Calculations on FePd7 [Fm-3m] (+0.75% biaxial strain in the (110) plane) with DFT-LDA yield a calculated band gap of 0.00 eV.